Simulation summary

| Formula | Space group | Case | Theory | Remark | Result |
|---|---|---|---|---|---|
| a-In–Ga–Zn–O with cation ratio In:Ga:Zn = 3:1:2 | - | O atom (neighbours Ga at 1.90 Å (which has 5 O), In at 2.04 Å (5 O), In at 2.20 Å (6 O)), defect-free, quenched sample 2, 1 eV broadening, energy scale calibrated to ZnO's measured peak | r2SCAN with a full core hole | such values missed their lab check; a learned potential made the glass | O K-edge absorption threshold (taken at a cross-section of 0.25 Mb) 531.60 eV; E_centroid (O K-edge XAS, 528–548 eV) 538.17 eV; X-ray absorption peak energy Ep (O K edge, 1st of 4 peaks) 534.2 eV; O K-edge photoabsorption peak location (no. 2 of 4) 537.3 eV; O K-edge photoabsorption peak location (no. 3 of 4) 541.3 eV; energy of the 4th of 4 peaks in the oxygen K-edge X-ray absorption spectrum 543.6 eV |
| O vacancy near the interface of the (001) face of monoclinic HfO2 on amorphous SiO2 | - | 1.5 Å into the monoclinic HfO2 from interface 1, total charge 0, reaction: the O vacancy + H2 → 2 H on its cations | RPBE | one path at one site in one model; the H2 is bound to the site; the start was held apart, and is no minimum; not checked against measurements | reaction energy -1.28 eV |
| gaseous IrCp(C4H6) | - | name: (butadiene)(cyclopentadienyl)iridium | binary-encounter-Bethe (BEB) theory on Hartree-Fock orbitals with an ωB97M-V threshold | not checked against measurements; Hartree-Fock's electronic state may differ from DFT's | maximum of the total ionization cross section σ_ion(E) for electron collisions 26.5 Å²; electron energy at the ionization cross section maximum 74 eV |
| an O vacancy near the interface of amorphous HfO2 on monolayer WS2 | - | 5.2 Å into the amorphous HfO2 from interface 1, at a site bonded to 4 Hf | r2SCAN+rVV10 | one site in one model; includes a wider rearrangement of the stack; not converged with the cell's size; a lower structure may be missing; the same calculation in HSE06 missed its lab check | effective electron correlation energy, U_eff, of the defect in charge state +1 -1.57 eV |
| low-density amorphous InGaZnO4 (4.75 g/cm³) | - | O atom (bonded to 1 In, 1 Ga and 1 Zn; 3.77 Å from the defect) at interstitial H (charge -1; as a hydroxyl; nearest metals Ga at 2.3 Å, Zn at 2.5 Å, Ga at 2.7 Å, Ga at 2.8 Å and Zn at 3.0 Å) | DFT-r2SCAN | not checked against measurements; a learned potential made the glass; it may ionize in a larger cell; metals trap two of the electrons, and in HSE06 such forms are almost never as stable as charge +1; includes a lasting rearrangement of the glass; without the cell's charged background, about 0.2 eV higher per unit of positive charge; with the core hole its sign may differ | initial-state oxygen 1s core-electron binding energy minus its mean value in the film without defects -0.06 eV; initial-state ΔBE(O 1s) vs. the same atom without the defect 0.18 eV |
| gaseous RuBr(CO)4⁺ | - | singlet, cation of: bromotetracarbonylruthenium | ωB97X-D3(BJ) | - | Ru Hirshfeld charge 0.43 e; Br Hirshfeld charge -0.08 e; lowest Hirshfeld charge on any carbonyl ligand 0.14 e; most positive stockholder (Hirshfeld) charge on a single carbon monoxide ligand 0.18 e |
| wurtzite AlN | P63mc | B on Al's site next to a vacancy of N, charge -1 | DFT-r2SCAN | such values missed their lab check, which had only other elements | Al 2p BE shift vs. defect-free bulk in the initial-state approximation (single atom 3.6 Å from the defect centre, higher-valued of 2 environments at this distance) -0.89 eV; Al 2p initial-state CLS (binding-energy scale, perfect-crystal reference) of one atom at a distance of 3.9 Å from the defect centre -0.28 eV; Al 2p initial-state CLS (binding-energy scale, perfect-crystal reference) of one atom at a distance of 4.2 Å from the defect centre -0.91 eV |
| reactant complex of the gas-phase reaction Al(CH3CH(CH3)O)(CH3)2 + cyclo[CH2SiH2CH2SiH2] → Al(CH2SiH2CH2SiH2CH3)(CH3CH(CH3)O)(CH3) | - | singlet; second reactant: a molecular model of a carbosilane ring of two Si; surface modeled: a low-k organosilicate | ωB97M-V//ωB97X-D3(BJ) | not checked against measurements | ΔH_298 with respect to the isolated reactants -28.3 kJ/mol |
| TiF3(ads) on TiSi2(021) (C49 structure, Si termination, a < c < b) | - | - | rev-vdW-DF2 | this method missed its lab check on binding energies; the surface itself rearranges | harmonic free energy of adsorption at 10 Pa and 200 °C -0.95 eV; harmonic free energy of adsorption at 10 Pa and 300 °C -0.67 eV; harmonic free energy of adsorption at 10 Pa and 400 °C -0.39 eV |
| Al9Ni2Sr | P6/mmm, hexagonal | r2SCAN structure | DFT-PBEsol | - | Sharvin conductance per unit area through the (0001) plane 0.448 ×10¹⁵ S/m²; Sharvin conductance per unit area through the (10-10) plane 0.376 ×10¹⁵ S/m²; Sharvin conductance per unit area through the (11-20) plane 0.376 ×10¹⁵ S/m²; Sharvin conductance per unit area through the (10-11) plane 0.441 ×10¹⁵ S/m² |
| gaseous IrCl3 | - | - | PBE0-D3(BJ)//ωB97X-D3(BJ) | strong spin-orbit coupling is left out | ΔE(triplet → singlet) 24.4 kJ/mol |
| Ag at the Cu(111)/β-Si3N4(0001) coincidence interface | - | most stable interstitial site, one solute atom per 0.50 nm², matched at 9:1 surface cells, rotated by 0°, Si3N4 strained by -0.3% and -0.3% | DFT-r2SCAN | not checked against measurements; an idealized interface, with no sites tried inside the Si3N4 | solute segregation energy, referenced to a substitutional site in bulk Cu (negative values favour segregation) 1.02 eV |
| cobalt | P63/mmc, hexagonal | cleavage through a sheet of P on Co sites in the (0001) plane, 4.78 P per nm² or 1 per 4 primitive cells of the plane, neutral cell, cut between atomic planes 1.98 Å apart | r2SCAN on rescaled PBEsol geometries | not checked against measurements | relaxed work of separation W_sep (both surfaces combined) 3.55 J m-2 |
| wurtzite GaN with Mg on 16.7% of the cation sites and Ge on 16.7% of the cation sites | - | stress-free, one quasi-random Ga32Mg8Ge8N48 cell | DFT-r2SCAN | the same calculation in r2SCAN+rVV10 missed its lab check | optical dielectric constant normal to the c-axis 5.29; electronic contribution-only relative permittivity ε∞,33, 3 ∥ c 5.46 |
| GaN(10-10), with one OH on each top Ga and one H on each top N | - | etch step *Ga + *NH2 + HF(g) → *Ga-F + NH3(g) (HF turning NH2 into NH3; once the site has reacted with 1 HF), 0.99 nm² cell | HSE06-D3(BJ)//r2SCAN+rVV10 | not checked against measurements; a better way to the gas may need less | desorption energy of the gas-phase product 0.58 eV |
| Ru(0001) with 6.0 Cl/nm² on the terrace | - | etch step *RuCl3 + *Cl → RuCl4(g) (the Ru is an adatom, and takes Cl from the terrace), 1.01 nm² cell | RPBE//r2SCAN+rVV10 | not checked against measurements; a structure isn't fully relaxed; the open-shell product is less sure | energy change of reaction through to fully separated products 2.04 eV; product desorption energy 2.40 eV |
| HgHf2 | I4/mmm, tetragonal | r2SCAN structure | DFT-r2SCAN | the lattice has imaginary phonons at 295 K in one or more functionals | ⟨vF⟩ 4.80 ×10⁵ m/s |
| Ca-doped antipolar orthorhombic Pbca Hf0.5Zr0.5O2 with 3.12% Ca on the cation sites and 1.56% charge-compensating O vacancies on the O sites | - | clamped to the polar phase's (001) plane at +2% biaxial strain, in its own lowest orientation, one quasi-random Zr16Hf15CaO63 cell | DFT (LDA) | not checked against measurements | pseudocubic short-axis length 4.898 Å; second-longest pseudocubic lattice parameter 5.101 Å; length of the longest pseudocubic cell edge 5.303 Å |
| α-cristobalite SiO2(101) with 2.4 OSiMe3 and 2.4 OH per nm² | - | Cl atom (bonded to Si of the surface) of reacted BCl3 (split into CH3BCl2 (with CH3 from the slab, with no bond to the surface) and Cl (on Si)), coverage 0.61 per nm² | PBEsol ΔSCF on r2SCAN+rVV10 geometries | not checked against measurements; one of several forms of this termination; other products may be lower | ΔEB(Cl 2p3/2) relative to B-bonded Cl in BCl3 gas -2.48 eV |
| bare (010)-oriented β-Ga2O3 surface | - | F atom (in C5HF6O2; bonded to C; F-C 1.33 Å; one of 3 alike) of reacted hexafluoroacetylacetone (enol) (split into C5HF6O2 (on Ga and O) and H (on O)), coverage 0.73 per nm² | r2SCAN ΔSCF on r2SCAN+rVV10 geometries | its lab check passed, but had no case like this; the surface is metastable, as it has a lower form; other products may be lower | fluorine 1s ionisation energy referred to the adsorbate-free surface's vacuum level after calibration against a single measured line 694.24 eV |
| MoH2 adsorbed on tetragonal MoSi2(110) with mixed Mo/Si termination | - | - | rev-vdW-DF2 | - | shortest Mo–Si bond length between adsorbate and surface 2.31 Å; nearest-neighbor distance from adsorbate Mo to surface Mo 2.77 Å; shortest H–Mo bond length between adsorbate and surface 1.88 Å; d(Mo–H) in the adsorbate 1.91 Å |
| aqueous cleavage of the Sn-O bond of Sn(OH)3-OIn(OH)2(H2O) (a cluster model of an oxide of In, Ga, Zn or Sn, such as IGZO or ITO) by H3PO4 | - | 3 further explicit waters, etchant at 1 mol/L, a path on which the metal first binds the new group | r2SCAN-D4/SMD//B3LYP-D4 | this method missed its lab check; the change with temperature is unreliable; the metal has fewer neighbors than in many solids, so may react far more easily than its film; the metal may hold too few waters; ωB97M-V's barriers on metals are below measured ones; forms with a further bridge, which can be much lower, were left out | lg(k/s⁻¹) per bond from Eyring theory at 80 °C and c(etchant) = 1 mol/L 2.7; lg(k/s⁻¹) per bond from Eyring theory at 160 °C and c(etchant) = 1 mol/L 4.6 |
| α-alumina | R-3c, rhombohedral | point defect Fe_{i}, charge -1, spin 1/2, about C1 symmetry, nucleus: O with 4 Al at 1.87 to 1.98 Å, 2.53 Å from the atom with the most spin | PBEsol on HSE06 geometries | this charge is never the stable one | isotropic part of the ¹⁷O hyperfine tensor -21.7 MHz; ¹⁷O axial hyperfine parameter b with A∥ = a + 2b -2.75 MHz; quadrupolar coupling constant χ of oxygen-17 2.33 MHz; net unpaired spin inside the atomic Voronoi polyhedron 0.020 electrons |
| reaction AlH3(N(CH3)3)* → AlH3* + N(CH3)3* on Al/Ni-terminated NiAl(110) precovered with 2.4 acac per nm² | - | 1.64 nm² cell, acac: acetylacetonate | harmonic transition-state theory on r2SCAN+rVV10//rev-vdW-DF2 | the same calculation in rev-vdW-DF2 missed its lab check on clean surfaces' barriers; may be too fast, as any rise to the separated fragments isn't counted | log10 k_fwd (s⁻¹) at 200 °C 7.8; log10 k_fwd (s⁻¹) at 300 °C 8.8; log10 k_fwd (s⁻¹) at 400 °C 9.5; log10 of the reactive sticking coefficient at 300 °C, neglecting site blocking by the layer 0.0 |